In4GaAs2Sb3 (space group R3m), (11-20) surface, 8.9 Å film; MACE-MPA-0 (machine-learned potential); surface energy per unit area 0.39 J/m2
ordered HgS₀.₅Te₀.₅ (112̄0) (space group No. 156), 8.8 Å thin film; PBEsol; surface energy per unit area 0.10 J/m2
NiFeB₂ (010) (space group No. 31), 15.3 Å thin film; MACE-MPA-0 (machine-learned potential); surface energy per unit area 2.28 J/m2
PdTe₂ (111) (space group No. 205), 7.6 Å thin film; PET-OMAD-S (machine-learned potential); surface energy per unit area 0.52 J/m2
rocksalt BaSe (110), 4.7 Å thin film; PBE; surface energy per unit area 0.47 J/m2
AlAg₃ (100) (space group No. 139), 8.0 Å thin film; EAM (force field); surface energy per unit area 1.00 J/m2
PdCuSn2 (space group Pnnm), (010) surface, 7.0 Å film; PBEsol; surface energy per unit area 1.07 J/m2
AlGaInSb₃ (112̄0) (space group No. 156), 8.9 Å thin film; LDA (remark: doubtful: it includes the strain energy of another functional's geometry); surface energy per unit area 0.58 J/m2
In2SnSiO7 (space group Cm), (010) surface, 4.4 Å film; SevenNet-0 (machine-learned potential); surface energy per unit area 1.08 J/m2
Co₂B (101) (space group No. 140), 4.8 Å thin film; LDA (remark: doubtful: it includes the strain energy of another functional's geometry); surface energy per unit area 3.59 J/m2
La₂ZnP₂Te (112̄0) (space group No. 187), 9.2 Å thin film; PET-OMat-S+D3(BJ) (machine-learned potential); surface energy per unit area 0.73 J/m2
LuLaO₃ (112̄0) (space group No. 156), 7.5 Å thin film; r2SCAN (remark: doubtful: it includes the strain energy of another functional's geometry); surface energy per unit area 1.11 J/m2
anticotunnite Na₂S (001), 16.6 Å thin film; PBE+D4 (remark: doubtful: it includes the strain energy of another functional's geometry); surface energy per unit area 0.45 J/m2
GaCu₂Sr (112̄0) (space group No. 166), 6.4 Å thin film; PBEsol; surface energy per unit area 1.05 J/m2
VCo2NiSi2 (space group Pmn21), (100) surface, 3.6 Å film; PBE; surface energy per unit area 2.17 J/m2
β-AlNi (110), 4.1 Å thin film; MACE-MPA-0 (machine-learned potential); surface energy per unit area 1.66 J/m2
Au (110), 13.0 Å thin film; PBE (remark: doubtful: it includes the strain energy of another functional's geometry); surface energy per unit area 0.87 J/m2; vs lab value: Au (Fm-3m): mean surface energy = 1.41 J/m² (near melting point)
Cu₂LiF₅ (001) (space group No. 63), 4.9 Å thin film; PBEsol; surface energy per unit area 0.45 J/m2
Sn₂CuPt (101̄0) (space group No. 164), 7.1 Å thin film; PBE (remark: doubtful: it includes the strain energy of another functional's geometry); surface energy per unit area 0.86 J/m2
NbNiO₄ (001) (space group No. 13), 9.9 Å thin film; r2SCAN; surface energy per unit area 1.19 J/m2
scheelite-type ZrGeO₄ (001), 7.9 Å thin film; r2SCAN; surface energy per unit area 1.14 J/m2
wurtzite GaSb (101̄0) (space group No. 186), 11.2 Å thin film; PBEsol; surface energy per unit area 0.47 J/m2
ordered Sc₀.₆Al₀.₄N (100) (space group No. 12), 13.9 Å thin film; PBE; surface energy per unit area 1.74 J/m2
CdZnTe2 (space group R3m), (11-20) surface, 8.9 Å film; PBE (remark: doubtful: it includes the strain energy of another functional's geometry); surface energy per unit area 0.23 J/m2
NiSb₂ (100) (space group No. 58), 10.4 Å thin film; LDA (remark: doubtful: it includes the strain energy of another functional's geometry); surface energy per unit area 1.41 J/m2
TiNbC2 (space group R-3m), (11-20) surface, 6.2 Å film; PET-OMAD-S (machine-learned potential); surface energy per unit area 3.63 J/m2
MoP₂ (010) (space group No. 36), 11.1 Å thin film; vdW-DF2 (remark: doubtful: it includes the strain energy of another functional's geometry); surface energy per unit area 0.98 J/m2
TaSi₂ (001) (space group No. 139), 4.1 Å thin film; r2SCAN (remark: doubtful: it includes the strain energy of another functional's geometry); surface energy per unit area 2.07 J/m2
B1 SrO (110), 7.2 Å thin film; LDA (remark: doubtful: it includes the strain energy of another functional's geometry); surface energy per unit area 1.30 J/m2
InSb (110), 9.1 Å thin film; SevenNet-l3i5 (machine-learned potential); surface energy per unit area 0.27 J/m2
BiTlTe₂ (112̄0) (space group No. 166), 9.0 Å thin film; PBEsol; surface energy per unit area 0.33 J/m2
Zr₂O₂STe (100) (space group No. 4), 11.6 Å thin film; PBE (remark: doubtful: it includes the strain energy of another functional's geometry); surface energy per unit area 0.73 J/m2